First-principles data

[MS1] CsRbTeSe (space group P3m1, no. 156): enthalpy of formation = -1.03 eV per atom